DFT results

Mg2OSe (Pmmn), (1 0 0) surface, outermost layer Mg2OSe, subsurface Mg2OSe, from the bulk band edges by HSE06 => electron affinity 1.95 eV
Zn2InTaN4 (Pmn21), (110) surface, ending in In over N, from the bulk band edges by HSE06 => electron affinity 2.88 eV
SrFe3O(PO4)3 (P21/m), (1 0 0) surface, outermost layer O, subsurface 2 O, from the bulk band edges by r2SCAN+U => electron affinity 5.34 eV
Pb3SnTe4 (P4/mmm), (0 0 1) surface, outermost layer PbTe, subsurface PbTe and PbTe, from the bulk band edges by HSE06 => electron affinity 3.59 eV
HoCuS2 (Pnma), (1 0 1) surface, outermost layer S, subsurface Cu, from the bulk band edges by r²SCAN (remark: 4f levels left out) => electron affinity 3.64 eV
K2AuSb (Cmcm), (1 1 0) surface, outermost layer a half-occupied layer of K, subsurface Sb, from the bulk band edges by r2SCAN+rVV10 => electron affinity 1.37 eV
SrTa2V2O11 (Cm), (0 0 1) surface, outermost layer a half-occupied layer of SrO2, subsurface V, from the bulk band edges by HSE06 => electron affinity 2.55 eV
SrVHTeO6 (P21/c), (001) surface, ending in O over O and Sr, from the bulk band edges by HSE06 => electron affinity 3.00 eV
Mg3Sn2O7 (Cmc21), (1 1 0) surface, outermost layer O, subsurface Sn, from the bulk band edges by r²SCAN => electron affinity 4.12 eV
Pd(SeO3)2 (P21/c), (010) surface, ending in O over O, Se, O and Pd, from the bulk band edges by HSE06 => electron affinity 7.75 eV
CaMn2P2 (P-3m1), (10-11) surface, outermost layer Mn, subsurface P, from the bulk band edges by HSE06 => electron affinity 2.54 eV
SrNb8O14 (Pbam), (110) surface, ending in Nb over 2 O, from the bulk band edges by r²SCAN => electron affinity 4.19 eV
palladium pyrophosphate (C2/c), (0 0 1) surface, outermost layer a half-occupied layer of Pd, subsurface 2 O, from the bulk band edges by HSE06 => electron affinity 5.38 eV
Ag2CrO2(PO4) (C2/m), (2 0 -1) surface, outermost layer 2 Ag, subsurface O, from the bulk band edges by HSE06 => electron affinity 5.43 eV
WMoO6 (Amm2), (1 0 0) surface, outermost layer a half-occupied layer of O, subsurface MoO2, from the bulk band edges by r²SCAN => electron affinity 5.92 eV
delafossite AgRhO2 (R-3m), (10-11) surface, ending in half a plane of Ag over O, from the bulk band edges by r²SCAN => electron affinity 4.72 eV